Simulation summary

Q: What does RPBE at r2SCAN's lattice give for a substitutional P impurity at the Si site neighboring a substitutional Ga impurity at the Si site in alpha-quartz SiO₂ (P3₂21, No. 154) (C1 geometry, q = 0)?
A: The average distance between the defect P atom and 4 neighboring O atoms is 1.552 Å.